* Ag2ScGe in P4/mmm: PET-OMat-S (machine-learned potential) bulk modulus B0 79 GPa
* Ca2CuB in R3m: SevenNet-l3i5 (machine-learned potential) bulk modulus B0 23 GPa
* Pd2Ag3 in C2/m: MACE-MPA-0 (machine-learned potential) bulk modulus B0 109 GPa
* Ta3Pd in Cmmm: DFT (r2SCAN) bulk modulus B0 209 GPa
* ordered ZrAuGa0.5Al0.5 in P-6m2: DFT (PBEsol) bulk modulus B0 138 GPa
* In2Al4AsSb5 in P3m1: PET-OMat-S (machine-learned potential) bulk modulus B0 45 GPa
* ordered CaPd2Si0.5Ge0.5P in Amm2: DFT (PBEsol) bulk modulus B0 117 GPa
* Sc4Au4CuAg3 in I4mm: PET-MAD-S 1.6 (machine-learned potential) bulk modulus B0 103 GPa
* ZrAuCu4 in P6/mmm: SevenNet-l3i5 (machine-learned potential) bulk modulus B0 120 GPa
* Ga9NAs8 in P31m: PET-MAD-S 1.6+D3(BJ) (machine-learned potential) bulk modulus B0 73 GPa
* Mg3ZrTi2Pd6 in Immm: EAM (force field) bulk modulus B0 145 GPa
* Hf2Ru6C in Fm-3m: MACE-MPA-0 (machine-learned potential) bulk modulus B0 245 GPa
* HgZn2S2Se in Imm2: PET-OMat-S (machine-learned potential) bulk modulus B0 58 GPa
* ordered CaCuSb0.25As0.75 in I4mm: DFT (PBEsol) bulk modulus B0 66 GPa
* MgAu2ZnAl in P3m1: SevenNet-0 (machine-learned potential) bulk modulus B0 84 GPa
* VRh3Ga2 in P4/mmm: PET-OMat-S (machine-learned potential) bulk modulus B0 189 GPa